Simulation summary

Compound & System & Method & Remark & Ionization energy of occupied level 20, counted from the highest, degenerate levels grouped [eV] & Ionization energy of occupied level 21, counted from the highest, degenerate levels grouped [eV] & Ionization energy of occupied level 22, counted from the highest, degenerate levels grouped [eV] & Ionization energy of occupied level 23, counted from the highest, degenerate levels grouped [eV] & Ionization energy of occupied level 24, counted from the highest, degenerate levels grouped [eV] \\
\hline
gaseous GaCl3(thf) & name: trichloro(tetrahydrofuran)gallium & G0W0@ωB97X-D3(BJ)//ωB97X-D3(BJ) & not checked against measurements & 25.1 & 26.2 & 27.1 & 27.2 & 33.6 \\